Computed values

| Formula | System | Theory | Energy relative to the unstrained cell [meV/atom] | Mean in-plane stress, positive in tension [GPa] |
|---|---|---|---|---|
| phenacite-type Ge3N4 | (0001) plane strained biaxially by -1.5% | PET-MAD-S 1.6 (machine-learned potential) | 7.068 | -6.360 |